IrPdB [Fdd2] (r2SCAN structure, axes c < a < b) was studied in r²SCAN + Boltzmann transport with a constant mean free path (remark: not checked against measurements), where its orbital MR (B ⊥ I, Bλ = 100 T nm, three-axis average) equals 1.7 %, its orbital MR (B ⊥ I, Bλ = 1000 T nm, three-axis average) equals 50 %, its longitudinal orbital MR ratio [ρ(B) − ρ(0)]/ρ(0) at Bℓ = 100 T nm, three-axis mean equals 0.99 % and its longitudinal orbital MR ratio [ρ(B) − ρ(0)]/ρ(0) at Bℓ = 1000 T nm, three-axis mean equals 22 %.

Bi2Ir [P21/c] (r²SCAN geometry, b < a < c setting) was studied in r²SCAN + SOC + Boltzmann transport with a constant mean free path (remark: not checked against measurements; without dispersion, so weakly bound layers or chains may lie too far apart; its Fermi surface is small, so slight doping could change this greatly), where its orbital MR (B ⊥ I, Bλ = 100 T nm, three-axis average) equals 5.1 %, its orbital MR (B ⊥ I, Bλ = 1000 T nm, three-axis average) equals 280 %, its longitudinal orbital MR ratio [ρ(B) − ρ(0)]/ρ(0) at Bℓ = 100 T nm, three-axis mean equals 0.50 % and its longitudinal orbital MR ratio [ρ(B) − ρ(0)]/ρ(0) at Bℓ = 1000 T nm, three-axis mean equals 5.0 %.

Cu8Rb3S6 [C2/m] (r²SCAN geometry, b < c < a setting) was studied in LAK + Boltzmann transport with a constant mean free path (remark: not checked against measurements), where its orbital MR (B ⊥ I, Bλ = 100 T nm, three-axis average) equals 1.9 %, its orbital MR (B ⊥ I, Bλ = 1000 T nm, three-axis average) equals 46 %, its longitudinal orbital MR ratio [ρ(B) − ρ(0)]/ρ(0) at Bℓ = 100 T nm, three-axis mean equals 1.5 % and its longitudinal orbital MR ratio [ρ(B) − ρ(0)]/ρ(0) at Bℓ = 1000 T nm, three-axis mean equals 34 %.

Ir3Li [Imm2] (crystal structure from r2SCAN, cell edges a, c, b in order of increasing length) was studied in r²SCAN + Boltzmann transport with a constant mean free path (remark: not checked against measurements), where its orbital MR (B ⊥ I, Bλ = 100 T nm, three-axis average) equals 0.77 %, its orbital MR (B ⊥ I, Bλ = 1000 T nm, three-axis average) equals 27 %, its longitudinal orbital MR ratio [ρ(B) − ρ(0)]/ρ(0) at Bℓ = 100 T nm, three-axis mean equals 0.22 % and its longitudinal orbital MR ratio [ρ(B) − ρ(0)]/ρ(0) at Bℓ = 1000 T nm, three-axis mean equals 6.8 %.

Zr5Te4 [I4/m] (after r2SCAN structural relaxation) was studied in HSE06 + Boltzmann transport with a constant mean free path (remark: not checked against measurements), where its orbital MR (B ⊥ I, Bλ = 100 T nm, three-axis average) equals 2.3 %, its orbital MR (B ⊥ I, Bλ = 1000 T nm, three-axis average) equals 64 %, its longitudinal orbital MR ratio [ρ(B) − ρ(0)]/ρ(0) at Bℓ = 100 T nm, three-axis mean equals 1.2 % and its longitudinal orbital MR ratio [ρ(B) − ρ(0)]/ρ(0) at Bℓ = 1000 T nm, three-axis mean equals 33 %.

Na [Im-3m] (r2SCAN structure) was studied in r²SCAN + Boltzmann transport with a constant mean free path (remark: not checked against measurements), where its orbital MR (B ⊥ I, Bλ = 100 T nm, three-axis average) equals 0.00 %, its orbital MR (B ⊥ I, Bλ = 1000 T nm, three-axis average) equals 0.00 %, its longitudinal orbital MR ratio [ρ(B) − ρ(0)]/ρ(0) at Bℓ = 100 T nm, three-axis mean equals 0.00 % and its longitudinal orbital MR ratio [ρ(B) − ρ(0)]/ρ(0) at Bℓ = 1000 T nm, three-axis mean equals 0.00 %.

S-phase MgCuAl2 (crystal structure from r2SCAN, cell edges a, c, b in order of increasing length) was studied in r²SCAN + Boltzmann transport with a constant mean free path (remark: not checked against measurements), where its orbital MR (B ⊥ I, Bλ = 100 T nm, three-axis average) equals 1.9 %, its orbital MR (B ⊥ I, Bλ = 1000 T nm, three-axis average) equals 36 %, its longitudinal orbital MR ratio [ρ(B) − ρ(0)]/ρ(0) at Bℓ = 100 T nm, three-axis mean equals 0.99 % and its longitudinal orbital MR ratio [ρ(B) − ρ(0)]/ρ(0) at Bℓ = 1000 T nm, three-axis mean equals 18 %.

Within HSE06 + Boltzmann transport with a constant mean free path, Li2AgSn [Fm-3m] (r2SCAN structure) (remark: not checked against measurements; the lattice has imaginary phonons at 295 K in one or more functionals) is found to have an orbital MR (B ⊥ I, Bλ = 100 T nm, three-axis average) of 0.62 %, an orbital MR (B ⊥ I, Bλ = 1000 T nm, three-axis average) of 28 %, a longitudinal orbital MR ratio [ρ(B) − ρ(0)]/ρ(0) at Bℓ = 100 T nm, three-axis mean of 0.31 % and a longitudinal orbital MR ratio [ρ(B) − ρ(0)]/ρ(0) at Bℓ = 1000 T nm, three-axis mean of 13 %.

antiperovskite TlY3C (after r2SCAN structural relaxation) was studied in LAK + Boltzmann transport with a constant mean free path (remark: not checked against measurements; its Fermi surface is small, so slight doping could change this greatly), where its orbital MR (B ⊥ I, Bλ = 100 T nm, three-axis average) equals 7.9 %, its orbital MR (B ⊥ I, Bλ = 1000 T nm, three-axis average) equals 250 %, its longitudinal orbital MR ratio [ρ(B) − ρ(0)]/ρ(0) at Bℓ = 100 T nm, three-axis mean equals 1.8 % and its longitudinal orbital MR ratio [ρ(B) − ρ(0)]/ρ(0) at Bℓ = 1000 T nm, three-axis mean equals 14 %.

Ag2BiO3 [Pnna] (r2SCAN structure, axes a < b < c) was studied in LAK + Boltzmann transport with a constant mean free path (remark: not checked against measurements; its Fermi surface is small, so slight doping could change this greatly), where its orbital MR (B ⊥ I, Bλ = 100 T nm, three-axis average) equals 6.9 %, its orbital MR (B ⊥ I, Bλ = 1000 T nm, three-axis average) equals 170 %, its longitudinal orbital MR ratio [ρ(B) − ρ(0)]/ρ(0) at Bℓ = 100 T nm, three-axis mean equals 4.2 % and its longitudinal orbital MR ratio [ρ(B) − ρ(0)]/ρ(0) at Bℓ = 1000 T nm, three-axis mean equals 44 %.

Within r²SCAN + SOC + Boltzmann transport with a constant mean free path, Ti2Ni2In [P42/mnm] (r2SCAN structure) (remark: not checked against measurements) is found to have an orbital MR (B ⊥ I, Bλ = 100 T nm, three-axis average) of 2.7 %, an orbital MR (B ⊥ I, Bλ = 1000 T nm, three-axis average) of 44 %, a longitudinal orbital MR ratio [ρ(B) − ρ(0)]/ρ(0) at Bℓ = 100 T nm, three-axis mean of 1.2 % and a longitudinal orbital MR ratio [ρ(B) − ρ(0)]/ρ(0) at Bℓ = 1000 T nm, three-axis mean of 18 %.

Rh3W [P63/mmc] (after r2SCAN structural relaxation) was studied in PBEsol + Boltzmann transport with a constant mean free path (remark: not checked against measurements), where its orbital MR (B ⊥ I, Bλ = 100 T nm, three-axis average) equals 1.3 %, its orbital MR (B ⊥ I, Bλ = 1000 T nm, three-axis average) equals 38 %, its longitudinal orbital MR ratio [ρ(B) − ρ(0)]/ρ(0) at Bℓ = 100 T nm, three-axis mean equals 0.38 % and its longitudinal orbital MR ratio [ρ(B) − ρ(0)]/ρ(0) at Bℓ = 1000 T nm, three-axis mean equals 7.6 %.

Within HSE06 + Boltzmann transport with a constant mean free path, Fe2P-type Pt2Ge (after r2SCAN structural relaxation) (remark: not checked against measurements) is found to have an orbital MR (B ⊥ I, Bλ = 100 T nm, three-axis average) of 1.6 %, an orbital MR (B ⊥ I, Bλ = 1000 T nm, three-axis average) of 50 %, a longitudinal orbital MR ratio [ρ(B) − ρ(0)]/ρ(0) at Bℓ = 100 T nm, three-axis mean of 0.46 % and a longitudinal orbital MR ratio [ρ(B) − ρ(0)]/ρ(0) at Bℓ = 1000 T nm, three-axis mean of 12 %.

MAX-phase GaTi2N (after r2SCAN structural relaxation) was studied in r²SCAN + SOC + Boltzmann transport with a constant mean free path (remark: not checked against measurements), where its orbital MR (B ⊥ I, Bλ = 100 T nm, three-axis average) equals 2.3 %, its orbital MR (B ⊥ I, Bλ = 1000 T nm, three-axis average) equals 50 %, its longitudinal orbital MR ratio [ρ(B) − ρ(0)]/ρ(0) at Bℓ = 100 T nm, three-axis mean equals 0.45 % and its longitudinal orbital MR ratio [ρ(B) − ρ(0)]/ρ(0) at Bℓ = 1000 T nm, three-axis mean equals 8.3 %.

Within HSE06 + Boltzmann transport with a constant mean free path, D023-Ga3Zr (after r2SCAN structural relaxation) (remark: not checked against measurements) is found to have an orbital MR (B ⊥ I, Bλ = 100 T nm, three-axis average) of 1.2 %, an orbital MR (B ⊥ I, Bλ = 1000 T nm, three-axis average) of 40 %, a longitudinal orbital MR ratio [ρ(B) − ρ(0)]/ρ(0) at Bℓ = 100 T nm, three-axis mean of 0.76 % and a longitudinal orbital MR ratio [ρ(B) − ρ(0)]/ρ(0) at Bℓ = 1000 T nm, three-axis mean of 22 %.

Zn2SrGe2 [I4/mmm] (after r2SCAN structural relaxation) was studied in r²SCAN + SOC + Boltzmann transport with a constant mean free path (remark: not checked against measurements), where its orbital MR (B ⊥ I, Bλ = 100 T nm, three-axis average) equals 3.8 %, its orbital MR (B ⊥ I, Bλ = 1000 T nm, three-axis average) equals 93 %, its longitudinal orbital MR ratio [ρ(B) − ρ(0)]/ρ(0) at Bℓ = 100 T nm, three-axis mean equals 1.8 % and its longitudinal orbital MR ratio [ρ(B) − ρ(0)]/ρ(0) at Bℓ = 1000 T nm, three-axis mean equals 23 %.

Within HSE06 + Boltzmann transport with a constant mean free path, IrBaP [P213] (after r2SCAN structural relaxation) (remark: not checked against measurements) is found to have an orbital MR (B ⊥ I, Bλ = 100 T nm, three-axis average) of 0.75 %, an orbital MR (B ⊥ I, Bλ = 1000 T nm, three-axis average) of 39 %, a longitudinal orbital MR ratio [ρ(B) − ρ(0)]/ρ(0) at Bℓ = 100 T nm, three-axis mean of 0.32 % and a longitudinal orbital MR ratio [ρ(B) − ρ(0)]/ρ(0) at Bℓ = 1000 T nm, three-axis mean of 10 %.

Within HSE06 + Boltzmann transport with a constant mean free path, AgTe3 [Im-3m] (after r2SCAN structural relaxation) (remark: not checked against measurements; without dispersion, so weakly bound layers or chains may lie too far apart; the lattice has imaginary phonons at 295 K in one or more functionals) is found to have an orbital MR (B ⊥ I, Bλ = 100 T nm, three-axis average) of 3.5 %, an orbital MR (B ⊥ I, Bλ = 1000 T nm, three-axis average) of 56 %, a longitudinal orbital MR ratio [ρ(B) − ρ(0)]/ρ(0) at Bℓ = 100 T nm, three-axis mean of 0.97 % and a longitudinal orbital MR ratio [ρ(B) − ρ(0)]/ρ(0) at Bℓ = 1000 T nm, three-axis mean of 11 %.

C36 Zn2Nb [P63/mmc] (after r2SCAN structural relaxation) was studied in HSE06 + Boltzmann transport with a constant mean free path (remark: not checked against measurements), where its orbital MR (B ⊥ I, Bλ = 100 T nm, three-axis average) equals 2.3 %, its orbital MR (B ⊥ I, Bλ = 1000 T nm, three-axis average) equals 64 %, its longitudinal orbital MR ratio [ρ(B) − ρ(0)]/ρ(0) at Bℓ = 100 T nm, three-axis mean equals 0.57 % and its longitudinal orbital MR ratio [ρ(B) − ρ(0)]/ρ(0) at Bℓ = 1000 T nm, three-axis mean equals 10 %.

Cs2Cu5Se4 [Cmcm] (r2SCAN structure, axes a < c < b) was studied in LAK + Boltzmann transport with a constant mean free path (remark: not checked against measurements), where its orbital MR (B ⊥ I, Bλ = 100 T nm, three-axis average) equals 2.6 %, its orbital MR (B ⊥ I, Bλ = 1000 T nm, three-axis average) equals 61 %, its longitudinal orbital MR ratio [ρ(B) − ρ(0)]/ρ(0) at Bℓ = 100 T nm, three-axis mean equals 1.2 % and its longitudinal orbital MR ratio [ρ(B) − ρ(0)]/ρ(0) at Bℓ = 1000 T nm, three-axis mean equals 16 %.

LaPdSn2 [Cmcm] (r2SCAN structure, axes a < c < b) was studied in PBEsol + Boltzmann transport with a constant mean free path (remark: not checked against measurements), where its orbital MR (B ⊥ I, Bλ = 100 T nm, three-axis average) equals 2.7 %, its orbital MR (B ⊥ I, Bλ = 1000 T nm, three-axis average) equals 63 %, its longitudinal orbital MR ratio [ρ(B) − ρ(0)]/ρ(0) at Bℓ = 100 T nm, three-axis mean equals 1.2 % and its longitudinal orbital MR ratio [ρ(B) − ρ(0)]/ρ(0) at Bℓ = 1000 T nm, three-axis mean equals 22 %.

Lu3TlC [Pm-3m] (r2SCAN structure) was studied in r²SCAN + Boltzmann transport with a constant mean free path (remark: not checked against measurements; its Fermi surface is small, so slight doping could change this greatly), where its orbital MR (B ⊥ I, Bλ = 100 T nm, three-axis average) equals 7.6 %, its orbital MR (B ⊥ I, Bλ = 1000 T nm, three-axis average) equals 230 %, its longitudinal orbital MR ratio [ρ(B) − ρ(0)]/ρ(0) at Bℓ = 100 T nm, three-axis mean equals 2.2 % and its longitudinal orbital MR ratio [ρ(B) − ρ(0)]/ρ(0) at Bℓ = 1000 T nm, three-axis mean equals 17 %.

Pb3Ba5 [I4/mcm] (after r2SCAN structural relaxation) was studied in LAK + Boltzmann transport with a constant mean free path (remark: not checked against measurements; the structure isn't fully relaxed), where its orbital MR (B ⊥ I, Bλ = 100 T nm, three-axis average) equals 1.6 %, its orbital MR (B ⊥ I, Bλ = 1000 T nm, three-axis average) equals 83 %, its longitudinal orbital MR ratio [ρ(B) − ρ(0)]/ρ(0) at Bℓ = 100 T nm, three-axis mean equals 0.19 % and its longitudinal orbital MR ratio [ρ(B) − ρ(0)]/ρ(0) at Bℓ = 1000 T nm, three-axis mean equals 2.9 %.

Cu4NaSb2 [R-3m] (after r2SCAN structural relaxation) was studied in r²SCAN + Boltzmann transport with a constant mean free path (remark: not checked against measurements), where its orbital MR (B ⊥ I, Bλ = 100 T nm, three-axis average) equals 1.7 %, its orbital MR (B ⊥ I, Bλ = 1000 T nm, three-axis average) equals 52 %, its longitudinal orbital MR ratio [ρ(B) − ρ(0)]/ρ(0) at Bℓ = 100 T nm, three-axis mean equals 1.3 % and its longitudinal orbital MR ratio [ρ(B) − ρ(0)]/ρ(0) at Bℓ = 1000 T nm, three-axis mean equals 22 %.

Within LAK + Boltzmann transport with a constant mean free path, Li2AuSn2 [I41/amd] (r2SCAN structure) (remark: not checked against measurements) is found to have an orbital MR (B ⊥ I, Bλ = 100 T nm, three-axis average) of 2.6 %, an orbital MR (B ⊥ I, Bλ = 1000 T nm, three-axis average) of 51 %, a longitudinal orbital MR ratio [ρ(B) − ρ(0)]/ρ(0) at Bℓ = 100 T nm, three-axis mean of 1.0 % and a longitudinal orbital MR ratio [ρ(B) − ρ(0)]/ρ(0) at Bℓ = 1000 T nm, three-axis mean of 15 %.

Hg3Ca5 [I4/mcm] (after r2SCAN structural relaxation) was studied in LAK + Boltzmann transport with a constant mean free path (remark: not checked against measurements), where its orbital MR (B ⊥ I, Bλ = 100 T nm, three-axis average) equals 8.1 %, its orbital MR (B ⊥ I, Bλ = 1000 T nm, three-axis average) equals 120 %, its longitudinal orbital MR ratio [ρ(B) − ρ(0)]/ρ(0) at Bℓ = 100 T nm, three-axis mean equals 3.4 % and its longitudinal orbital MR ratio [ρ(B) − ρ(0)]/ρ(0) at Bℓ = 1000 T nm, three-axis mean equals 33 %.

alpha-titanium carbosilicide (after r2SCAN structural relaxation) was studied in LAK + Boltzmann transport with a constant mean free path (remark: not checked against measurements), where its orbital MR (B ⊥ I, Bλ = 100 T nm, three-axis average) equals 0.99 %, its orbital MR (B ⊥ I, Bλ = 1000 T nm, three-axis average) equals 20 %, its longitudinal orbital MR ratio [ρ(B) − ρ(0)]/ρ(0) at Bℓ = 100 T nm, three-axis mean equals 0.33 % and its longitudinal orbital MR ratio [ρ(B) − ρ(0)]/ρ(0) at Bℓ = 1000 T nm, three-axis mean equals 5.2 %.

NiHfP [Pnma] (r²SCAN geometry, b < a < c setting) was studied in HSE06 + Boltzmann transport with a constant mean free path (remark: not checked against measurements), where its orbital MR (B ⊥ I, Bλ = 100 T nm, three-axis average) equals 2.4 %, its orbital MR (B ⊥ I, Bλ = 1000 T nm, three-axis average) equals 54 %, its longitudinal orbital MR ratio [ρ(B) − ρ(0)]/ρ(0) at Bℓ = 100 T nm, three-axis mean equals 1.4 % and its longitudinal orbital MR ratio [ρ(B) − ρ(0)]/ρ(0) at Bℓ = 1000 T nm, three-axis mean equals 28 %.

Heusler InZrAu2 (after r2SCAN structural relaxation) was studied in r²SCAN + SOC + Boltzmann transport with a constant mean free path (remark: not checked against measurements), where its orbital MR (B ⊥ I, Bλ = 100 T nm, three-axis average) equals 0.30 %, its orbital MR (B ⊥ I, Bλ = 1000 T nm, three-axis average) equals 7.0 %, its longitudinal orbital MR ratio [ρ(B) − ρ(0)]/ρ(0) at Bℓ = 100 T nm, three-axis mean equals 0.24 % and its longitudinal orbital MR ratio [ρ(B) − ρ(0)]/ρ(0) at Bℓ = 1000 T nm, three-axis mean equals 5.9 %.

Lu5Ge3 [P63/mcm] (after r2SCAN structural relaxation) was studied in LAK + Boltzmann transport with a constant mean free path (remark: not checked against measurements), where its orbital MR (B ⊥ I, Bλ = 100 T nm, three-axis average) equals 2.0 %, its orbital MR (B ⊥ I, Bλ = 1000 T nm, three-axis average) equals 44 %, its longitudinal orbital MR ratio [ρ(B) − ρ(0)]/ρ(0) at Bℓ = 100 T nm, three-axis mean equals 0.77 % and its longitudinal orbital MR ratio [ρ(B) − ρ(0)]/ρ(0) at Bℓ = 1000 T nm, three-axis mean equals 14 %.

Within HSE06 + Boltzmann transport with a constant mean free path, Ni12Y2As7 [P-6] (after r2SCAN structural relaxation) (remark: not checked against measurements) is found to have an orbital MR (B ⊥ I, Bλ = 100 T nm, three-axis average) of 1.6 %, an orbital MR (B ⊥ I, Bλ = 1000 T nm, three-axis average) of 57 %, a longitudinal orbital MR ratio [ρ(B) − ρ(0)]/ρ(0) at Bℓ = 100 T nm, three-axis mean of 0.76 % and a longitudinal orbital MR ratio [ρ(B) − ρ(0)]/ρ(0) at Bℓ = 1000 T nm, three-axis mean of 17 %.

Within r²SCAN + SOC + Boltzmann transport with a constant mean free path, Ga3Ni2 [P-3m1] (after r2SCAN structural relaxation) (remark: not checked against measurements) is found to have an orbital MR (B ⊥ I, Bλ = 100 T nm, three-axis average) of 0.76 %, an orbital MR (B ⊥ I, Bλ = 1000 T nm, three-axis average) of 24 %, a longitudinal orbital MR ratio [ρ(B) − ρ(0)]/ρ(0) at Bℓ = 100 T nm, three-axis mean of 0.35 % and a longitudinal orbital MR ratio [ρ(B) − ρ(0)]/ρ(0) at Bℓ = 1000 T nm, three-axis mean of 7.4 %.